Calculated properties

In2Sn2BiSb [P-4m2]
functional: DFT (r2SCAN)
calculated density: 6.697 g/cm^3
avg. NN distance r_NN: 3.164 Å
average distance from Bi to its 4 nearest neighbors: 3.227 Å
average distance from Sb to its 4 nearest neighbors: 3.132 Å